Computed values

Cu3Sn4 in #12, shear strain of +3.38% between the [100] and [010] directions | DFT (r2SCAN) | lowest optical phonon at the zone centre (negative if imaginary): 66.86 cm⁻¹